Computed values

With r²SCAN, we obtain for magnesium-site ruthenium in MgZn3Se4 in #215 (chemically ordered alloy) (remark: this charge state isn't settled) a d_NN(Ru–Se) at q = 0 of 2.53 Å and a displacement of Ru from the lattice site in charge state 0 of 0.00 Å.